Computed values

rutile HfO2 (P42/mnm, tetragonal) by LDA (remark: doubtful: it includes the strain energy of another functional's geometry) => energy relative to the Pca21 structure 61.59 meV/atom